First-principles data

Crystal  Space group  Case  Functional  Remark  Result
KNa11BiNb3O16  #8  (110) facet  r2SCAN  may be polar  surface energy 0.95 J/m2
dinickel boride  #140  (211) facet, slab: large  r2SCAN  -  adsorption energy of H2O by r2SCAN -0.69 eV; adsorption energy of NH3 by r2SCAN -1.17 eV; adsorption energy of H2O less that of NH3 by r2SCAN 0.48 eV
Rb8Na2LiInAl4F24  P4/mmm  -  r2SCAN  -  volume 14.8 Å³/atom
Zr3Co  #62  N at an interstitial site  r2SCAN  -  change of the cell's net moment with one N atom added 0.00 μB
Sr4Ti3GeO12  #83  (102) facet  r2SCAN  -  surface energy 1.21 J/m2
Cs11Sb3O13  #6  -  HSE06  -  calculated band gap 1.96 eV
Ba10Ge2O11  #166  -  r2SCAN+rVV10  -  net moment 0.00 μB/atom
AcBiAl2O6  #26  -  HSE06  -  net moment 0.00 μB/atom
NaCuZnSiS4  #82  (213) facet  r2SCAN  perhaps lowered by a distortion  surface energy 0.37 J/m2
CaZr4O9  #12  -  r2SCAN  -  density 5.24 g/cm³; energy above competing phases 102 meV/atom; cohesive energy 7.19 eV/atom
Mn9Pt2B8  #119  -  r2SCAN  -  shear modulus 147 GPa; Young's modulus 363 GPa
Al2W3N6  Cm  -  r2SCAN  -  bulk modulus 269 GPa
Sn2GeO6  #150  (11-20) facet  r2SCAN+rVV10  -  surface energy 1.87 J/m2
Cs2LaSmS4  #51  -  r2SCAN  -  volume 31.6 Å³/atom
LaTh2GeSi4  #38  (010) facet  RPBE  -  adsorption energy of whole N2 in RPBE -0.31 eV
CsSc3Te4  #166  -  r2SCAN  -  energy of formation -1.37 eV/atom
K2In(HF2)S2  #20  -  r2SCAN+rVV10  -  density 3.22 g/cm³; energy above competing phases 9 meV/atom; cohesive energy 3.65 eV/atom
Y3Al3Mo2O12  #230  (110) facet  r2SCAN+U  -  surface energy 2.41 J/m2
MoN2  P-6m2  -  r2SCAN  -  net moment 0.00 μB/atom
LiAgBeSiS4  #82  -  r2SCAN  -  net moment 0.00 μB/atom
AgMgZnAlTe4  #82  -  r2SCAN+rVV10  -  energy of formation -0.58 eV/atom
Li2Pb2TeSe2  #166  -  r2SCAN+rVV10  -  net moment 0.00 μB/atom
Sc2Ti6N7  #225  -  PBEsol  -  energy of formation -1.88 eV/atom
La9O9(O3)(O2)4  #8  -  r2SCAN  -  bulk modulus 95 GPa